Computed values

crystal	method	result
oxygen on the (0001) face of osmium after a 1000-langmuir dose of O2 at 350 K	kinetic Monte Carlo on BEEF-vdW (VASP)	surface coverage of O atoms 0.73 ML
oxygen on Mo(110), after 3 L of O2 at 350 K	PET-MAD (a learned potential)	adsorption energy E_ads of the final O adatoms -4.24 eV; average oxygen chemisorption energy -4.91 eV
(11-24) ruthenium grain boundary containing an interstitial oxygen impurity in cavity 1	LDA (SIESTA, on a learned potential's structure, single-ζ)	grain boundary specific resistivity 0.6206 fΩ m²
Se for Si in the film (site 10, with 7 Ti and 2 Si as neighbours) at a contact of amorphous Ti0.50Si0.50 on Si, sample 21	PET-MAD (a learned potential, unrelaxed)	segregation energy with respect to a bulk site -0.822 eV
As_Si defect coordinated to 2 Ge and 2 Si at site 1 in plane 4 of Si0.5Ge0.5/a-Ti0.62(Si,Ge)0.38 junction sample 1	r2SCAN (our DFT code, unrelaxed)	segregation energy with respect to a bulk site -0.426 eV; electron barrier height shift -0.795 eV
B for Si in plane 2 (site 1, with 4 Si as neighbours) at a contact of amorphous Ti0.50Si0.50 on Si, sample 23	a tunnelling model on HSE06 + SOC	log10(ρc [Ω·cm²]) -8.90
Ga substituting for Si in atomic layer 1 of the interface between amorphous Ti0.50Si0.50 and Si (site 4, coordinated by 4 Ti and 4 Si, sample 3)	PET-MAD (a learned potential, unrelaxed)	segregation energy with respect to a bulk site -0.471 eV
Ga in a void of the film (site 1, with 4 Ge and 1 Si as neighbours) at a contact of amorphous Ti0.33(Si,Ge)0.67 on Si0.5Ge0.5, sample 1	PET-MAD (a learned potential, unrelaxed)	segregation energy with respect to a bulk site 0.99 eV
+1.2%-strained Ni(1 ML)/Cu(111) surface with adsorbed oxygen	PET-MAD (a learned potential)	adsorption energy E_ads of O at 1/4 monolayer -3.97 eV; energy of adsorption of additional oxygen from 1/4 up to 1/2 monolayer coverage -3.04 eV; oxygen adsorption energy for the coverage step from 1/2 to 1 ML -1.40 eV; perpendicular O–substrate stretch at θ = 1/4 ML 498 cm-1
substitutional In on Si site 1 of plane 2, with 4 Si nearest neighbors, in sample 3 of an amorphous Ti0.33Si0.67 contact to Si	PET-MAD (a learned potential, unrelaxed)	segregation energy with respect to a bulk site 0.0237 eV
Σ9(221) grain boundary in Ir with Si at interstitial site 1	PET-MAD (a learned potential)	segregation energy per defect -0.78 eV; grain-boundary energy γ_GB 0.604 J m⁻²; excess volume 0.680 Å
oxygen adsorbed on Al(111) strained by -4.5%	HSE06 (our DFT code, free layers: 2, k points: 12, layers: 4)	adsorption energy E_ads of O at 1/4 monolayer -4.32 eV; energy of adsorption of additional oxygen from 1/4 up to 1/2 monolayer coverage -4.30 eV; oxygen adsorption energy for the coverage step from 1/2 to 1 ML -4.60 eV; ΔΦ at 1/4 ML -0.02 eV